Benchmark for defect chalcopyrite HgGa2Te4

Lattice constant c
- calculated, r²SCAN: 11.88 Å
- calculated, GGA-PBEsol: 11.8 Å
- expt.: 12.037 Å (tetragonal defect chalcopyrite type)
- expt.: 12.01 Å (tetragonal defect chalcopyrite type)

Density
- calculated, GGA-PBEsol: 6.44 g/cm³
- calculated, HSEsol: 6.45 g/cm³
- calculated, HSE06+D3: 6.64 g/cm³
- calculated, r²SCAN: 6.17 g/cm³
- calculated, HSE: 6.16 g/cm³
- calculated, r²SCANh: 6.2 g/cm³
- calculated, r²SCAN+rVV10: 6.34 g/cm³
- expt.: 6.42 g/cm³ (direct experimental density, not x-ray)

Lattice constant a
- calculated, GGA-PBEsol: 6.095 Å
- calculated, r²SCAN: 6.208 Å
- expt.: 6.005 Å (tetragonal defect chalcopyrite type)
- expt.: 6.025 Å (tetragonal defect chalcopyrite type)